Q: What does PBE0-D3(BJ) on r2SCAN+rVV10 geometries give for the reaction Ga-O + HF → Ga-F + H-O of one molecule with one Ga-O bond in glassy Ga2O3 (for one 1.84 Å Ga–O bond chosen for its low-energy transition state, attacked Ga coordinated by 4 O, leaving O by 3 Ga, Ga–O–Ga angles 94° and 118° to that bond) (remark: a learned potential made the glass)?
A: The calculated zone-center band gap of the bare supercell before adding the molecule is 4.58 eV and the calculated Γ-point band gap of the supercell in the pre-reaction complex is 4.60 eV.

Task: estimate the harmonic transition-state theory on rev-vdW-DF2 result for the reaction Mo(NH)(PF3)4* → Mo(PF3)4* + NH* on Mo/N-terminated β-Mo2N(001) (remark: this method missed its lab check on barriers; further bonds break past the saddle).
Answer: log10(k_rev/s⁻¹) at 300 °C, per site at unit coverages 5.6

Task: estimate the RPBE//rev-vdW-DF2 result for the splitting of surface-bound SiH2I2 into adsorbed SiHI2 and one hydrogen adatom on the silicon-terminated (110) face of Mo3Si precovered with 8.9 chlorine atoms per square nanometer (slab area 1.35 × 10⁻¹⁴ cm² per cell) (remark: the barrier may be too high, as the path starts above the reactants' lowest state; the surface itself rearranges; the layer rearranges into a higher form than its reference, and a lower one may exist; it binds differently on the clean surface).
Answer: change in transition-state energy from the clean surface, with both energies relative to the gas 4.89 eV

Q: What does LDA give for monoclinic (P21/c) ZrO2 with La on 3.12% of the cation sites and H on 1.56% of the anion sites (stress-free, one quasi-random Zr31LaO63H cell)?
A: The mean static dielectric constant at fixed strain is 19.8, the minimum principal value of the static relative permittivity tensor at fixed strain is 16.2, the second-largest principal static permittivity at constant strain is 20.6 and the maximum principal static dielectric constant, strain-clamped is 22.5.

Task: estimate the r2SCAN result for a Zn atom (bonded to 5 O; to 4 O without the defect; 3.73 Å from the defect) at an O vacancy (charge +2; the missing O was bonded to 4 In; nearest metals In at 2.0 Å, In at 2.2 Å, In at 2.3 Å, In at 2.3 Å and Ga at 3.4 Å) in amorphous InGaZnO_x (In/Ga/Zn molar ratio 10/1/1) (remark: such values missed their lab check; a learned potential made the glass; the sign means little, as η is near 1).
Answer: ⁶⁷Zn quadrupole coupling constant (C_Q) -16.0 MHz and EFG asymmetry parameter η 0.99

Q: What does LAK on r2SCAN geometries give for an O atom (bonded to 3 In and 1 Zn; to 2 In and 1 Zn without the defect; 3.35 Å from the defect) at interstitial H (charge -1; as a hydroxyl; nearest metals Zn at 2.3 Å, In at 2.5 Å, In at 2.7 Å, In at 2.8 Å and In at 2.9 Å) in amorphous ternary oxide containing indium and zinc in a mole ratio of 2 to 1 (remark: such values missed their lab check; a learned potential made the glass; it may ionize in a larger cell; metals trap two of the electrons, and in HSE06 such forms are almost never as stable as charge +1)?
A: The NQCC C_Q for ¹⁷O is -0.90 MHz.

Q: What does self-consistent HSE06 on r2SCAN+rVV10 geometries give for tetragonal (P4mm) BaTiO3(001) sandwiched between short-circuited Rh(001) electrodes (t = 17 cation planes, BaO termination, face-centred cubic Rh electrodes at the film's in-plane lattice constant, abrupt monodomain slab) (remark: not checked against measurements; a hybrid is unreliable in the metal)?
A: The out-of-plane electric field in the film (negative when opposite to the polarization) is 1.2 MV/cm.

Q: What does HSE06 + one-dimensional multiphonon theory give for a hydrogen–gallium defect pair (H_i–Ga_Al) in sapphire (alumina) (μ_tot(q = 0) = 1 μB, μ_tot(q = -1) = 0 μB) (remark: one charge is never the lowest (negative U); such values missed their lab check badly, and real capture can be far faster)?
A: The direct NMP electron capture cross section, 300 K, charge state 0 is 6.6e-16 cm², the direct NMP electron capture cross section, 150 K, charge state 0 is 3.9e-16 cm², the direct NMP electron capture cross section, 450 K, charge state 0 is 1.3e-15 cm², the nonradiative electron capture coefficient at 300 K, direct multiphonon emission, for a center initially in charge state 0 is 1.3e-08 cm³/s and the thermal activation energy of σn near 300 K, electron capture at q = 0 is 0.04 eV.

Task: estimate the ωB97M-V//ωB97X-D3(BJ) result for the reaction of HfH2Cl2 with H2 to form HfH3Cl and HCl in the gas phase (remark: this method missed its lab check on transition metals' reaction enthalpies).
Answer: ΔH_rxn at 298 K 204.3 kJ/mol, Gibbs free energy change for the reaction at 100 °C and 1 bar 196.9 kJ/mol, Gibbs free energy change for the reaction at 200 °C and 1 bar 194.9 kJ/mol, Gibbs free energy change for the reaction at 300 °C and 1 bar 193.0 kJ/mol and Gibbs free energy change for the reaction at 400 °C and 1 bar 191.3 kJ/mol

Q: What does HSE06 on r2SCAN geometries give for an O atom (bonded to 4 In at 2.06 to 2.23 Å) in amorphous ternary oxide containing indium and gallium in a mole ratio of 3 to 1 (undefected host, quenched structure no. 8) (remark: such values missed their lab check; a learned potential made the glass)?
A: The NQCC C_Q for ¹⁷O is 2.61 MHz.

Q: What does r2SCAN on HSE06 geometries give for a silicon–lithium defect pair (Si_Ga–Li_Ga) in gallium nitride (charge 0, spin 1/2, about Cs symmetry, nucleus: N with 4 Ga at 1.95 Å, 3.0 Å from the atom with the most spin)?
A: The ¹⁴N quadrupole coupling constant e²qQ/h is 0.30 MHz and the Voronoi spin population of the atom is 0.049 electrons.

Q: What does LAK on r2SCAN geometries give for a Ga atom (bonded to 4 O; 3.64 Å from the defect) at an O vacancy (charge +2; the missing O was bonded to 2 In, 1 Ga and 1 Zn; nearest metals Ga at 2.0 Å, In at 2.1 Å, Zn at 2.2 Å, In at 2.2 Å and In at 3.4 Å) in amorphous In-Ga-Zn oxide (In:Ga:Zn = 3:2:1) (remark: such values missed their lab check; a learned potential made the glass)?
A: The NQCC C_Q for Ga-71 is 13.6 MHz.